Calculated properties

Calculations on the gas-phase ligand exchange Nb((CH3)3CN)(N(CH3)2)3 + SiH(CH3)3 → NbH((CH3)3CN)(N(CH3)2)2 + Si(CH3)3(N(CH3)2) with PBE0-D3(BJ) on a saddle from the learned potential OrbMol-v2 (remark: not checked against measurements; DFT didn't confirm this saddle) yield a relative electronic energy ΔE of the singlet TS (separated reactants as zero) of 31.3 kJ/mol.
Calculations on the reaction Al(CH3)2Cl* → Al(CH3)Cl* + CH3* on Al-terminated γ-TiAl(110) precovered with 4.4 N(CH3)2 per nm² (1.37 nm² cell) with RPBE//rev-vdW-DF2 (remark: it binds differently on the clean surface) yield a ΔE$_{TS}$ relative to the clean surface (gas-phase reference for both) of 3.21 eV.
Calculations on the (N$_{\mathrm{i}}$–Mn$_{\mathrm{Ga}}$) defect complex in wurtzite GaN (space group P6$_3$mc, no. 186) (in its lowest form at each charge) with HSE (remark: not checked against measurements) yield a lowest principal value of the force dipole tensor at defect charge q = -1, Fermi level at the top of the valence band (positive when it dilates the crystal) of 12.2 eV, an intermediate principal value of the elastic dipole tensor (positive = expansive) for charge state -1, Fermi level at the VBM of 14.1 eV and a largest principal elastic dipole component, q = -1, Fermi level referenced to and set at the VBM (positive sign for lattice dilation) of 16.2 eV.
With RPBE ΔSCF on r²SCAN+rVV10 geometries, we obtain for an O atom (in OH; bonded to H, and to 3 Ti of the surface) of the adsorbed product of the step H2O → OH* + H* (H2O dissociates at a bond to H) on clean (0001) surface of titanium (coverage 0.84 per nm²) (remark: its lab check passed, but had no case like this; the product may have lower forms) an O 1s BE (vs. E$_F$, one-point calibration to experiment) of 532.71 eV.
Calculations on a C atom (bonded to 3 H and Al; C-Al 1.95 Å) of intact adsorbed AlMe2Cl on SiO$_2$(10$\bar{1}$0) (α-quartz) hydroxylated with 7.6 vicinal silanols per nm² (coverage 0.76 per nm²) with HSE06 ΔSCF on r²SCAN+rVV10 geometries (remark: not checked against measurements) yield a C 1s binding energy shift relative to C bonded to 3 H and Al in gas-phase AlMe2Cl of -1.30 eV.
With r²SCAN, we obtain for an O atom (bonded to 1 Ga and 3 Zn; 2.95 Å from the defect) at an O vacancy (charge +2; the missing O was bonded to 1 Ga and 2 Zn; nearest metals Zn at 2.4 Å, Ga at 2.4 Å, Zn at 3.0 Å, Zn at 3.2 Å and Zn at 3.5 Å) in amorphous Ga-Zn oxide (Ga:Zn = 1:2) (remark: such values missed their lab check; a learned potential made the glass) a ¹⁷O quadrupole coupling constant (C_Q) of -2.97 MHz and a η$_Q$ of 0.80.
With transition-state theory with Eckart tunneling on CCSD(T)//ωB97X-D3(BJ), we obtain for the gas-phase protolysis Si(OCH3)2(OH)2 + H2O → Si(OCH3)(OH)3 + CH3OH (remark: the same calculation in ωB97M-V missed its lab check on rates) a log10 k at 100 °C (high-pressure limit, k in cm³ molecule⁻¹ s⁻¹) of -27.0, a log10 k at 200 °C (high-pressure limit, k in cm³ molecule⁻¹ s⁻¹) of -24.4, a log10 k at 300 °C (high-pressure limit, k in cm³ molecule⁻¹ s⁻¹) of -22.7 and a log10 k at 400 °C (high-pressure limit, k in cm³ molecule⁻¹ s⁻¹) of -21.5.
With rev-vdW-DF2, we obtain for Si$_2$Cl$_6$ adsorbed on Co/Si-terminated CoSi(100) precovered with 1.9 ethylcyclopentadienyl groups per square nanometre (1.56 nm² cell) (remark: this method missed its lab check on clean surfaces) an adsorption energy ΔE$_{ads}$ (exothermic negative) of -1.45 eV.